DFT results

## amorphous InGaZnO4, O atom (neighbours Zn at 1.97 Å (which has 4 O), Zn at 2.05 Å (4 O), Zn at 2.06 Å (5 O), In at 2.09 Å (5 O)), defect-free, quenched sample 1, 1 eV broadening, energy scale calibrated to ZnO's measured peak
LAK with a full core hole on r²SCAN geometries results
remark: such values missed their lab check; a learned potential made the glass
onset of the O K-edge absorption (where the cross-section reaches 0.25 Mb): 531.96 eV
centroid of the O K-edge absorption (over 528 to 548 eV): 538.38 eV
peak energy of the O K-edge absorption (1st of 4 peaks): 534.8 eV
peak energy of the O K-edge absorption (2nd of 4 peaks): 537.3 eV
peak energy of the O K-edge absorption (3rd of 4 peaks): 541.2 eV
peak energy of the O K-edge absorption (4th of 4 peaks): 543.8 eV

## the reaction SiH* → H* + Si* on Ru(0001) precovered with 11.8 O per nm², 1.02 nm² cell
RPBE//rev-vdW-DF2 results
remark: not checked against measurements
reaction energy (each species adsorbed separately): 0.49 eV

## Cl-loss channel forming SiBr₂I⁻ in DEA to gaseous SiClBr₂I
ωB97M-V//ωB97X-D3(BJ) results
remark: not checked against measurements
thermochemical threshold energy at 0 K: 1.23 eV

## W-O cleavage by aqueous acetic acid in a WO₂(OH)-OWO₂OH cluster representing WO₃, 3 further explicit waters, etchant at 1 mol/L, a path on which the metal first binds the new group
ωB97M-V/SMD//B3LYP-D4 results
remark: this method missed its lab check; no saddle was found, so a constrained structure stands in for it; includes the metal's uptake of water; the metal may hold too few waters; forms with a further bridge, which can be much lower, were left out
Gibbs energy of the third transition state relative to the separated reactants (W-O breaks, 25 °C): 19.5 kJ/mol

## a-Al₂O₃ (7.2 OH/nm²), reaction O-H* + MoOCl4 → O-MoOCl3* + HCl at a full inhibitor layer of (dimethylamino)trimethylsilane (bound by SiMe3(NMe2) + H* → SiC3H9* + C2H7N; 2.7 per nm²), 1.11 nm² cell, gas at 10 Pa
transition-state theory on r²SCAN+rVV10 results
remark: not checked against measurements; one patch of a glass that a learned potential made; the slab has a lower form; with estimated vibrations
Arrhenius activation energy of the reaction from the adsorbed state (400 °C): 1.32 eV
log10 of the prefactor of the reaction from the adsorbed state in s⁻¹ (400 °C): 12.4
log10 of the rate constant of the reaction from the adsorbed state in s⁻¹ (400 °C): 2.5
log10 of the reverse rate constant in s⁻¹ (400 °C): 10.6
log10 of the reaction probability per collision (400 °C): -9.7

## rs-GaN with 4.17 cation% Y, stress-free, one quasi-random Ga46Y2N48 cell
r²SCAN+rVV10 results
remark: the same calculation in HSE06 missed its lab check
calculated band gap (counting any defect levels): 1.03 eV

## AlMeCl2 adsorbed on bare W(110), coverage 0.88 per nm², intact
rev-vdW-DF2 results
remark: at best metastable, as a reacted form is lower in r2SCAN+rVV10
shortest bond from adsorbate Al to surface W: 2.71 Å

## gaseous AgBr, name: silver monobromide
r²SCAN-D4//ωB97X-D3(BJ) results
remark: not checked against measurements; includes a large, rough spin-orbit shift
adiabatic ionization energy: 9.41 eV